Calculated properties

crystal & space group & system & functional & remark & result \\
\hline
trigonal Zn$_{2}$Al$_{3}$ & No. 164 & substitutional Ni impurity at the Al site (Ni$_{\mathrm{Al}}$) (next to 6 Al and 6 Zn), 1 in every 21 substituted & hybrid DFT (HSE06) & - & near-Fermi-level density of states (DOS, window half-width ≈ 0.4 eV) 0.348 states/eV per atom \\
Ba3V2O8 & R-3m & Lu substituting for V, 1 in 4 & hybrid DFT (HSE06) & - & computed energy gap between occupied and unoccupied states 2.424 eV; net spin magnetization integrated over the cell 0.000 μB \\
NaErCl4 & P2/c & - & hybrid DFT (HSE06) & - & magnetization M 0.50 μB/atom \\
B4As3P & P-43m & - & MGGAC & - & onset of the high-absorption region (α ≥ 10/μm) 4.117 eV; reflectance R at λ = 589 nm 24.84 %; refractive index at 589 nm 2.987; k at 589 nm 0.006; refractive index at 193 nm 4.923; k at 193 nm 3.583 \\
K2HgTe2 & C2/m & (010) surface, 3.5 Å film & HISS & - & computed lowest direct band-gap energy E$_{dir}$ 2.895 eV \\
rhombohedral Y$_{8}$CSe$_{3}$S$_{4}$ & No. 166 & neutral S vacancy (V$_{\mathrm{S}}$) (site 2 of 2), 32-atom cell, chemical potentials of the pure elements & DFT (PBEsol) & - & defect formation enthalpy ΔH$_{f}$ 4.51 eV \\
trigonal TiV$_{5}$S$_{6}$ & No. 162 & - & DFT (PBEsol) & - & formation enthalpy -1.13 eV atom⁻¹ \\
rhombohedral Mg$_{4}$YCu$_{2}$(10-11) & No. 166 & slab thickness = 8.1 Å & DFT (PBEsol) & - & near-Fermi-level density of states (DOS, window half-width ≈ 0.2 eV) 0.603 states/eV per atom \\
Ba2CaS3 & Immm & (100) surface, 8.6 Å film & hybrid DFT (HSE06) & - & computed E$_{gap}$ 3.12 eV \\
tetragonal RuPt$_{5}$Pd$_{4}$ & No. 123 & - & HSE12s & - & near-Fermi-level density of states (DOS, window half-width ≈ 0.2 eV) 1.122 states/eV per atom \\
cubic Ba$_{2}$YbNbO$_{6}$ & No. 225 & substitutional N impurity at the O site (N$_{\mathrm{O}}$), 1 in every 18 substituted & DFT (r2SCAN) & 4f levels left out; 4f moments left out & computed maximum gap around the Fermi energy 2.230 eV; computed energy gap between occupied and unoccupied states 0.000 eV \\
hexagonal Ti$_{2}$Ta(10-11) & No. 191 & slab thickness = 9.1 Å & DFT (r2SCAN) & - & average nearest-neighbor distance 2.680 Å; z$_{max}$ − z$_{min}$ of the slab's atomic positions 6.941 Å \\
ilmenite-type NaMnCl$_{3}$ & - & neutral native Cl interstitial (Cl$_{\mathrm{i}}$), calculated in a cell of 30 atoms & PBEsol+DMFT & - & highest long-lived on-site d-electron moment in the paramagnetic (PM) phase 4.874 μB; largest instantaneous d-electron local moment 4.886 μB \\
rhombohedral Ca$_{2}$LaAg$_{2}$Ge$_{2}$(11-20) & No. 166 & slab thickness = 11.4 Å & DFT (r2SCAN) & - & surface energy 0.96 J/m^2 \\
Ge$_{8}$Se$_{3}$STe$_{4}$ & - & nanosheet & DFT (PBEsol) & - & average nearest-neighbor distance 2.560 Å; out-of-plane distance between the outermost atoms 2.887 Å; lattice parameter a 8.363 Å; length of lattice vector b 16.13 Å; mean Se–neighbor distance (3 nearest neighbors) 2.626 Å; mean S–neighbor distance (3 nearest neighbors) 2.470 Å \\
Ta4SnC2P & P-6m2 & (11-20) surface, 6.5 Å film & WC & - & near-Fermi-level density of states (DOS, window half-width ≈ 0.2 eV) 0.469 states/eV per atom \\
tetragonal CuHg$_{2}$AlS$_{4}$ & No. 82 & - & DFT (r2SCAN) & - & harmonic mean of the directional hole effective masses 0.302 m₀; VRH shear modulus G 23.90 GPa; VRH Young's modulus 64.46 GPa; elastic constant C$_{11}$ 92.59 GPa; elastic constant C$_{12}$ 62.82 GPa; elastic constant C$_{13}$ 60.83 GPa \\
orthorhombic Ag$_{2}$CdSiS$_{2}$Se$_{2}$(110) & No. 42 & slab thickness = 8.5 Å & PET-OMAD-S (machine-learned potential) & - & surface energy 0.66 J/m^2 \\
Co3Si & I4/mmm & (100) surface, 7.1 Å film & DFT (r2SCAN) & - & near-Fermi-level density of states (DOS, window half-width ≈ 0.2 eV) 0.779 states/eV per atom; spin polarization near E$_{F}$ -55.29 %; maximum atom-resolved spin moment 1.882 μB \\
rhombohedral TiNb$_{3}$C$_{3}$(11-20) & No. 160 & slab thickness = 4.6 Å & DFT (r2SCAN) & - & work function φ 3.58 eV \\
AuAl & Pnma & Tl substituting for Al, 25% Tl & r2SCAN+SOC & - & near-Fermi-level density of states (DOS, window half-width ≈ 0.4 eV) 0.250 states/eV per atom \\
orthorhombic Ta$_{4}$W$_{3}$Ir & No. 47 & substitutional Hf impurity at the Ta site (Hf$_{\mathrm{Ta}}$) (next to 8 W), dopant: Hf, 6.25% & HSE12s & - & near-Fermi-level density of states (DOS, window half-width ≈ 0.4 eV) 0.448 states/eV per atom \\
orthorhombic Cs$_{2}$GeF$_{2}$Br$_{2}$Cl$_{2}$ & No. 69 & - & PET-MAD-S 1.6 (machine-learned potential) & - & atomic volume 30.0 Å3/atom \\
monoclinic Sc$_{2}$TaNbO$_{8}$ & No. 8 & - & SevenNet-l3i5+D3(BJ) (machine-learned potential) & - & θ$_{D}$ from elastic constants 437.2 K \\